| formula | space group | functional | D(E) averaged from about 0.4 eV below to about 0.4 eV above E$_F$ [states/eV per atom] |
|---|---|---|---|
| MoAlGe | P3$_2$12 | r2SCAN meta-GGA | 0.451 |